| Formula | Symmetry | Case | Functional | Remark | Result |
|---|---|---|---|---|---|
| noncrystalline SiO2 surface with 4.1 OH per 100 Å² | - | etch step (*O)3SiF + CHF3(g) → (*O)2SiF2 + *OCHF2 (CHF3 breaking the Si-O back bond), at the Si that starts bonded to F at 1.58, O at 1.60, O at 1.61 and O at 1.63 Å, whose 1.63 Å bond breaks, 1.45 nm² cell | HSE06-D3(BJ)//r2SCAN+rVV10 | not checked against measurements; one patch of a glass that a learned potential made; one site of one small amorphous model; the reference surface relaxed to a lower form; the surface is metastable, as it has a lower form | adsorption energy before reaction (negative if bound) -0.27 eV; reaction energy (from the separated reactants to the product) -1.33 eV |
| wurtzite GaN | - | native nitrogen interstitial, charge +1, spin 1, about Cs symmetry, nucleus: Ga with 4 N at 1.96 Å, 2.91 Å from the atom with the most spin | r2SCAN on HSE06 geometries | the isotropic part lacks core polarization; in a test radical the isotropic part was over 25% off the all-electron value | isotropic ⁶⁹Ga hyperfine coupling a -8.28 MHz; axial ⁶⁹Ga hyperfine coupling b (A∥ = a + 2b) 0.66 MHz |
| amorphous HfO2 with 6.7 OH per nm² | - | reaction Hf(NMe2)4 → HfC8H24N4(H)* (in which the surface's O-H bond parts, with what it took from the surface in brackets; Hf(NMe2)4 = tetrakis(dimethylamido)hafnium) at a full inhibitor layer of hexafluoroacetylacetone (enol) (bound by Hhfac + OH* → C5HO2F6* + H2O; 2.5 per nm²), 1.19 nm² cell | HSE06-D3(BJ)//r2SCAN+rVV10 | not checked against measurements; an unconfirmed saddle; one patch of a glass that a learned potential made | transition-state energy (relative to the separated reactants) 0.49 eV; activation barrier (from the adsorbed state) 1.07 eV; shift of the transition-state energy by the inhibitor (inhibited less uninhibited surface, each at its best site) 2.96 eV |
| zinc-blende InP | No. 216 | beryllium incorporated on the indium sublattice, charge -1, no free-carrier scattering, 1e20 defects/cm³ | HSE06 (partly with r2SCAN force constants) + T-matrix and Boltzmann transport | the same calculation in r2SCAN missed its lab check on dopants that give free carriers | mean phonon-defect scattering rate from the mass change alone (0.5 THz) 0.037 ns⁻¹; mean phonon-defect scattering rate from the mass change alone (1 THz) 0.62 ns⁻¹; mean phonon-defect scattering rate from the mass change alone (1.5 THz) 3.6 ns⁻¹; mean phonon-defect scattering rate from the mass change alone (2 THz) 14 ns⁻¹; mean phonon-defect scattering rate from the mass change alone (3 THz) 72 ns⁻¹ |
| gas-phase dissociation AsH2(NMe2) → AsH2 + NMe2 | - | - | B2GP-PLYP-D3(BJ)//ωB97X-D3(BJ) | not checked against measurements | bond dissociation energy at 0 K 2.29 eV |
| monoclinic InGaZnO4 | No. 10 | gold incorporated on the gallium sublattice, with its cations ordered, net spin 0 μB at charge 0 and 1 μB at charge -1 | HISS | - | mass-weighted displacement ΔQ between the charge states (0/-1) 4.63 amu^½ Å; largest displacement of an atom between the charge states (0/-1) 0.25 Å |
| AlN(0001), with NH2 on three in four of the top Al atoms and NH3 on the rest, carrying the product of Ru(tmm)(CO)3 → Ru(tmm)(CO)2* + CO | - | reaction Ru(tmm)(CO)2* + H2 → Ru(tmm)(CO)2(H2) (which leaves the surface), 1.00 nm² cell, gas at 10 Pa | transition-state theory on ωB97M-V//r2SCAN+rVV10 | not checked against measurements; the polar slab has an unscreened field; the precursor's own reaction is doubtful | log10 of the net rate per site in s⁻¹, ignoring competing reactions (150 °C) -5.2; log10 of the net rate per site in s⁻¹, ignoring competing reactions (250 °C) -3.3; log10 of the net rate per site in s⁻¹, ignoring competing reactions (350 °C) -2.0; log10 of the net rate per site in s⁻¹, ignoring competing reactions (450 °C) -1.1 |
| beta-Si3N4 | - | rhodium interstitial, net spin 0 μB at charge -1 and 1 μB at charge -2 | r²SCAN | one charge is never the lowest (negative U); such energies were too low in their lab check | vertical photoionization energy (electron release from charge -2) 1.20 eV; vertical emission energy if radiative (hole capture at charge -2) 3.79 eV |
| polar o-HfO2 co-doped on the cation sublattice with Y (3.12%) and Ta (3.12%) | - | stress-free, one quasi-random Hf30YTaO64 cell | HSE06 | not checked against measurements | mean optical permittivity 4.43 |
| gaseous NbBr3 | - | name: niobium tribromide | ωB97M-V//ωB97X-D3(BJ) | not checked against measurements | vertical ionization energy 8.11 eV; adiabatic ionization energy 7.91 eV; vertical electron affinity 2.08 eV; adiabatic electron affinity 2.39 eV; anion vertical detachment energy 2.62 eV |
| TiAl | P4/mmm | interstitial P, under 1 bar each of PH3 and H2, if no compound forms | r²SCAN | not checked against measurements; run without spin, though r2SCAN would give the crystal moments | log10 of the solubility in P atoms per host atom (100 °C) -11.9; log10 of the solubility in P atoms per host atom (400 °C) -6.5; log10 of the solubility in P atoms per host atom (800 °C) -3.9 |
| cubic GaAs | No. 216 | Li in an interstitial site at the coherent twin boundary with (111) twin plane, a rotation twin, charge +1, relative to its lowest site in the bulk on the polar fault's lower-energy side | PBEsol on rescaled r2SCAN geometries (VASP) | not checked against measurements; uncertain by about 0.005 eV from the potential step across the fault | site energy (0.0 Å from the fault's middle, beside 3 As and 3 Ga) -0.044 eV |